Calculated properties

We ran HSE06 hybrid DFT on P-4m2 AlGaAs2(112) [zincblende (110)] on an I-42d CdSnP2(110) substrate, coincidence cell 3 (remark: not checked against measurements) and found that its VBM of AlGaAs2 relative to CdSnP2 is 0.02 eV and its CBM of AlGaAs2 relative to CdSnP2 is 0.58 eV.